According to r2SCAN+U, LiFeSi2O6 (P21/c) has a b-axis hole mass mh,b of 3.4 m_0, a mh* (5° from c) of 4.5 m_0 and a hole effective mass at 5° from the normal to the bc plane of 17 m_0. According to r2SCAN, Cs₃RbAg₂F₉ (P3̄m1) has a hole effective mass mh* in the (001) plane of 3.8 m_0 and a m*h,∥c of 4.7 m_0.